Computed values

* ordered W0.5Mo0.5SeTe [Pm], substitutional iodine impurity at the selenium site (site 1 of 4), x_I = 25%: rev-vdW-DF2 unit-cell edge length a 6.129 Å, unit cell dimension b 3.439 Å, lattice parameter c 14.22 Å, ⟨d⟩ from the doped site to its 3 NNs 2.855 Å, per-atom volume change ΔV/V0 6.356 %
* AlAs6Ga5 [P2]: GGA-PBE unit-cell edge length a 5.768 Å, unit cell dimension b 5.768 Å, lattice parameter c 9.094 Å
* ordered AsSbBr2.5Cl0.5I3, 2D sheet: MS2 computed band gap 3.02 eV
* zinc blende mercury telluride(110), 9.4 Å thick: HSEsol CBM depth below vacuum 4.35 eV; vs expt.: HgTe (F-43m): electron affinity 5.5 eV
* ordered LiBa0.5Sr0.5H3 [P4/mmm], substitutional oxygen impurity at the hydrogen site (site 3 of 3), x_O = 16.7%: r²SCAN computed maximum gap around the Fermi energy 2.521 eV, computed HOMO-LUMO gap 0.000 eV
* Se [Pm-3m]: r²SCAN N(E) within ~0.4 eV of EF 0.488 states/eV per atom
* orthorhombic NiSiTi: GGA-PBE formation energy -0.84 eV per atom
* SSeSn [C2/m], 2D sheet, number of layers: 1: HSE ionization potential 6.67 eV
* Ag3O4 (silver(II,III) oxide) [P21/c], substitutional gold impurity at the silver site (site 2 of 2), x_Au = 16.7%: GGA-PBEsol (remark: doubtful) unit cell dimension b 9.102 Å, ⟨d⟩ from the doped site to its 4 NNs 1.990 Å, per-atom volume change ΔV/V0 1.153 %
* AlRu3 [Immm]: SevenNet-l3i5 (machine-learned potential) (remark: doubtful: it relaxed to a cell whose proportions differ from the given one's by over 8%) frequency of the lowest Γ-point optical mode (negative values denote imaginary frequencies) -26.63 cm-1
* ordered Zr0.5Ti0.5SiO4 [P1]: GGA-PBEsol mean separation ⟨d⟩ between zirconium and its 4 closest neighbors 1.952 Å
* ordered Ta0.75Nb0.25C [P-6m2], neutral niobium vacancy defect, vs. pure elements, 32 atoms/cell: GGA-PBE energy of formation 4.18 eV